Calculated properties

trigonal InAl<sub>5</sub>N<sub>5</sub>P in P3m1, no. 156, neutral O interstitial (O<sub>i</sub>), 48-atom cell
functional: MS-PBEl
electronic density of states near the Fermi level (within about 0.4 eV): 0.043 states/eV per atom

LaNiSb in P63/mmc, Bi substituting for Sb, 1 in 8
functional: HSE06
electronic density of states near the Fermi level (within about 0.4 eV): 0.353 states/eV per atom

trigonal TiPtTe<sub>4</sub> in P-3m1, no. 164, Al atom occupying a Pt lattice site (Al<sub>Pt</sub>), 1 in 4
functional: BEEF-vdW
electronic density of states near the Fermi level (within about 0.4 eV): 0.530 states/eV per atom

hexagonal HfWN<sub>2</sub> in P-6, no. 174, Mo atom occupying a W lattice site (Mo<sub>W</sub>) (3-fold site), 16.7% Mo
functional: PBEsol
electronic density of states near the Fermi level (within about 0.4 eV): 0.159 states/eV per atom

rhombohedral ScSnO<sub>2</sub> in R-3m, no. 166, neutral missing Sn atom (v<sub>Sn</sub>), 28-atom cell
functional: LDA
electronic density of states near the Fermi level (within about 0.4 eV): 0.103 states/eV per atom

rhombohedral Hf<sub>5</sub>Al<sub>2</sub>N<sub>3</sub> in R-3m, no. 166, Ga atom occupying an Al lattice site (Ga<sub>Al</sub>), 1 in 8
functional: rev-vdW-DF2
electronic density of states near the Fermi level (within about 0.4 eV): 0.320 states/eV per atom

tetragonal BaMgAl<sub>3</sub> in I-4m2, no. 119, In atom occupying a Mg lattice site (In<sub>Mg</sub>), 1 in 9
functional: r²SCAN
electronic density of states near the Fermi level (within about 0.4 eV): 0.316 states/eV per atom

YNi3Si2 in P63/mmc, La substituting for Y, 25% La
functional: PBEsol
electronic density of states near the Fermi level (within about 0.4 eV): 0.595 states/eV per atom

HfFeB4 in Cmmm, neutral B vacancy (site 3 of 3), 24-atom cell
functional: HSE06
electronic density of states near the Fermi level (within about 0.4 eV): 0.182 states/eV per atom

tetragonal MgSc<sub>2</sub>InN in P4/mmm, no. 123, neutral missing Sc atom (v<sub>Sc</sub>), 30-atom cell
functional: PBEsol
electronic density of states near the Fermi level (within about 0.4 eV): 0.374 states/eV per atom

Sc5Pd2Au in I4/mcm, Zr substituting for Sc (12-fold site), 1 in 20
functional: r²SCAN
electronic density of states near the Fermi level (within about 0.4 eV): 1.044 states/eV per atom

hexagonal Mg<sub>3</sub>YSc<sub>3</sub> in P6<sub>3</sub>/m, no. 176
functional: HSE06
electronic density of states near the Fermi level (within about 0.4 eV): 1.009 states/eV per atom

monoclinic Ti<sub>2</sub>Mo<sub>3</sub>Si<sub>4</sub> in P2<sub>1</sub>/c, no. 14, As atom occupying a Si lattice site (As<sub>Si</sub>) (next to 4 Mo, 1 Si and 4 Ti), 1 in 16
functional: vdW-DF2
electronic density of states near the Fermi level (within about 0.4 eV): 0.749 states/eV per atom

rhombohedral Ni<sub>3</sub>AuSb<sub>8</sub> in R-3, no. 148, neutral Ni-on-Sb antisite (Ni<sub>Sb</sub>) (next to 3 Ni and 1 Sb), 48-atom cell
functional: BEEF-vdW
electronic density of states near the Fermi level (within about 0.4 eV): 0.469 states/eV per atom

Ca3AlO in Pm-3m, Zn substituting for Ca, 1 in 24
functional: vdW-DF-cx+U
electronic density of states near the Fermi level (within about 0.4 eV): 0.526 states/eV per atom

1T-TiSe<sub>2</sub>, Lu atom occupying a Ti lattice site (Lu<sub>Ti</sub>), 25% Lu
functional: HSE06+D3(BJ)
electronic density of states near the Fermi level (within about 0.4 eV): 0.225 states/eV per atom

LaNiO2 in P4/mmm, Rh substituting for Ni, 1 in 8
functional: PBEsol
remark: doubtful
electronic density of states near the Fermi level (within about 0.4 eV): 0.237 states/eV per atom
spin polarization ratio near the Fermi energy: -9.64 %
net spin magnetisation per cell: 1.085 μB
largest local magnetic moment (spin contribution): 0.663 μB

tetragonal ordered Ta<sub>0.5</sub>Nb<sub>0.5</sub>W<sub>2</sub>Mo in P-4m2, no. 115, neutral B interstitial (B<sub>i</sub>), 32-atom cell
functional: r²SCAN
electronic density of states near the Fermi level (within about 0.4 eV): 0.426 states/eV per atom

rhombohedral ScAu<sub>4</sub>Zn<sub>2</sub>Al in R-3m, no. 166, neutral missing Sc atom (v<sub>Sc</sub>), 32-atom cell
functional: SOGGA
electronic density of states near the Fermi level (within about 0.4 eV): 0.356 states/eV per atom

orthorhombic Ir<sub>7</sub>Al in Immm, no. 71
functional: HSE06
electronic density of states near the Fermi level (within about 0.4 eV): 0.586 states/eV per atom

tetragonal CeNbO<sub>4</sub>
functional: PBEsol
remark: doubtful
electronic density of states near the Fermi level (within about 0.4 eV): 1.304 states/eV per atom

hexagonal Sr<sub>5</sub>Bi<sub>3</sub> in P6<sub>3</sub>/mcm, no. 193, Ba atom occupying a Sr lattice site (Ba<sub>Sr</sub>) (3-fold site), 1 in 20
functional: HSE06
electronic density of states near the Fermi level (within about 0.4 eV): 0.237 states/eV per atom

trigonal Ti<sub>4</sub>Nb<sub>3</sub>Pt<sub>2</sub> in P-3m1, no. 164, neutral missing Ti atom (v<sub>Ti</sub>) (next to 4 Nb, 4 Pt and 6 Ti), 36-atom cell
functional: HSE06
electronic density of states near the Fermi level (within about 0.4 eV): 0.593 states/eV per atom

orthorhombic Sc<sub>2</sub>Ir<sub>5</sub>B<sub>4</sub> in Fmmm, no. 69, neutral missing B atom (v<sub>B</sub>), 33-atom cell
functional: HSE06
electronic density of states near the Fermi level (within about 0.4 eV): 0.180 states/eV per atom